At the r²SCAN level, CuLaRbO3 (C2/m, No. 12) shows a magnetic ordering temperature in the mean-field approximation of 447 K, a Curie–Weiss temperature of -337 K, a bandwidth of spin-wave excitations of 457 meV and a speed of the fastest magnons of 270 km s⁻¹.
At the r²SCAN level, Ag6W3O8(TeO3)4 (C2/c) shows a distance to the convex hull of 10 meV/atom, a cohesive energy per atom of 4.54 eV per atom, a mass per unit volume of 7.05 g cm⁻³ and a spin-orbit-corrected formation energy per atom of -1.280 eV per atom.
At the r²SCAN level, Ru2CoLaB2 (Cmmm, No. 65) shows a ΔE_f of -0.40 eV per atom.
At the r²SCAN level, Rh2Fe3 (R-3m, No. 166) shows a mean atomic volume of 13.1 Å3/atom.
According to r²SCAN+rVV10, Au2AgRbS2 (C2/m, No. 12) has a C11 of 55.1 GPa, a C12 of 18.1 GPa, a C13 of 14.7 GPa, a C22 of 29.4 GPa, a C23 of 15.5 GPa and a C33 of 19.4 GPa.
At the r²SCAN level, La2Se3O12 (C2/c, No. 15) shows an electron occupation of the 2p subshell per oxygen atom of 4.8 and a centroid of the occupied O 2p PDOS (E_VBM = 0) of -1.94 eV.
At the r²SCAN level, Al3Cu3ZrSc2 (Amm2, No. 38) shows a C_abs/V of a small sphere in water (400–700 nm) of 16 μm²/μm³ and a C_abs/V of a small sphere in water (700–1350 nm) of 5.0 μm²/μm³.
At the r²SCAN level, Ga3FeV12 (Pmmm, No. 47) shows an electron occupation of the 4p subshell per gallium atom of 2.7 and a gallium 4p band centre (filled states only, Fermi level at zero) of -2.93 eV.